Calculated properties

r²SCAN gives Y3InS6 (space group R3) a theoretical smallest direct gap of 2.492 eV.
TASK predicts that GdScCu2O2Te2 (space group P4mm) has an electron effective mass of 1.15 electron masses.
SCAN+rVV10 gives In2 Pd1 (space group Fm-3m, No. 225) a theoretical band gap of 0.00 eV.
HSE gives Al1 Ca1 Rh1 Si2 (space group I-4m2, No. 119) a lowest optical phonon at the zone centre (negative if imaginary) of 134.7 cm⁻¹.